Simulation summary

| formula | space group | functional | result |
|---|---|---|---|
| Mn3CrSn2(PO4)6 | P1 | r²SCAN+U shifted to the HSE06 gap | α_dir(589 nm) 3.2 per μm |
| BaTeSe | Cc | r²SCAN+rVV10 shifted to the HSE06 gap | α_dir(589 nm) 32 per μm |
| SrAlRuO₆ | P312, No. 149 | r²SCAN shifted to the HSE06 gap | α_dir(589 nm) 7.7 per μm |
| Rb₂(C₆HO₄Cl₂)₂(C₆H₂O₄Cl₂)·6H₂O | P1̄, No. 2 | r²SCAN+rVV10 shifted to the HSE06 gap | α_dir(589 nm) 14 per μm |
| CsTlSe4 | Cm | r²SCAN shifted to the HSE06 gap+SOC | α_dir(589 nm) 19 per μm |
| K₂Ni₂NpS₄ | C2/m, No. 12 | r²SCAN shifted to the HSE06 gap | α_dir(589 nm) 22 per μm |
| RaPoI | Immm, No. 71 | r²SCAN shifted to the HSE06 gap+SOC | α_dir(589 nm) 15 per μm |
| CrTa₂O₆ | P2₁/c, No. 14 | r²SCAN+U shifted to the HSE06 gap | α_dir(589 nm) 30 per μm |
| Sr₂PaO₄ | Pbam, No. 55 | r²SCAN shifted to the HSE06 gap | α_dir(589 nm) 7.4 per μm |
| AuSO₄ | P1̄, No. 2 | r²SCAN+rVV10 shifted to the HSE06 gap | α_dir(589 nm) 13 per μm |
| Sr₂AgN | R3̄m, No. 166 | r²SCAN+rVV10 shifted to the HSE06 gap | α_dir(589 nm) 36 per μm |
| Pa2TeCl8 | C2/m | r²SCAN shifted to the HSE06 gap+SOC | α_dir(589 nm) 4.3 per μm |
| Cu₃(TeO₃)Cl₃ | P1̄, No. 2 | r²SCAN shifted to the HSE06 gap | α_dir(589 nm) 28 per μm |
| BaIrO₅ | P1̄, No. 2 | r²SCAN shifted to the HSE06 gap | α_dir(589 nm) 30 per μm |
| TlTcH2Cl8 | C2/m | r²SCAN+rVV10 shifted to the HSE06 gap | α_dir(589 nm) 25 per μm |
| Ag₂GeF₇ | C2/c, No. 15 | r²SCAN shifted to the HSE06 gap | α_dir(589 nm) 6.8 per μm; ideal solar cell efficiency η (thickness L = 0.5 μm, direct absorption) 24.8 % |